## substitutional S on the Ni sublattice at the Σ7 (321)/[1̄11] STGB in CsCl-type NiAl, one solute per 0.92 nm² of GB, occupying the Ni site that is most compressed
r²SCAN results
remark: not checked against measurements; the solute relaxes over 1 Å off that site
bulk-to-segregation-site energy difference for the solute, substitutional in bulk NiAl as reference (negative = exothermic segregation): -1.27 eV